DFT results

gaseous MoCl3F | PBE0-D3(BJ)//ωB97X-D3(BJ) (remark: the singlet is spin-contaminated, so the true gap may be twice this) | singlet–triplet gap (ES − ET) 36.0 kJ/mol